Simulation summary

Task: estimate the r²SCAN result for Zn(SeCN)2 (P41212).
Answer: volume 23.9 Å³/atom